With HSE06 on r²SCAN geometries, we obtain for an O atom (bonded to 1 In, 1 Ga and 1 Zn at 1.84 to 2.05 Å) in low-density a-InGaZnO$_{4}$ model with ρ = 5.24 g·cm⁻³ (defect-free, quenched sample 6) (remark: such values missed their lab check; a learned potential made the glass) a quadrupole coupling C_Q of ¹⁷O of 4.68 MHz.